DFT results

Task: estimate the DFT-r2SCAN result for a pair made of a vacancy on the zinc sublattice and a substitutional silicon impurity at the zinc site in zincite (ZnO) (q = 0, point group C1) (remark: further local modes may be missing).
Answer: average distance between the defect Si atom and 4 neighboring O atoms 1.657 Å and net spin magnetic moment 0 Bohr magnetons

Task: estimate the PBEsol at r2SCAN's lattice result for a substitutional silicon impurity at the yttrium site in cubic Y2O3 (Ia-3) (q = +2, C1 with pseudo-C2 symmetry).
Answer: average distance between the defect Si atom and 4 neighboring O atoms 1.696 Å

Q: What does DFT-r2SCAN give for a pair made of a substitutional silicon impurity at the aluminum site and a substitutional gallium impurity at the aluminum site in θ-Al2O3 (q = +1, point group C1)?
A: The average distance between the defect Si atom and 4 neighboring O atoms is 1.647 Å and the net spin magnetic moment is 0 Bohr magnetons.

Task: estimate the PBEsol at r2SCAN's lattice result for Si on Hf's site next to a vacancy of O in HfZrO4 (Pc) (polar orthorhombic phase, Hf and Zr in alternate (001) planes, charge +2, at a 3-fold site of O, C1 symmetry).
Answer: average distance between the defect Si atom and 4 neighboring O atoms 1.697 Å